First-principles data

Calculations on MoO2Cl2 adsorbed on a full inhibitor layer of p-toluidine (bound by toluidine → C7H8N* + ½ H2; 5.6 per nm²), less one molecule per cell, on TiN (100), bare (supercell area of 1.78 nm²) with r2SCAN+rVV10 (remark: it binds more strongly between the inhibitors) yield a shortest oxygen–hydrogen distance, from the molecule to an inhibitor of 2.46 Å, a Δz of the precursor's Mo from the undisturbed layer's top heavy atom, positive above it of 2.4 Å and a q_Bader of the adsorbed molecule of -0.35 e.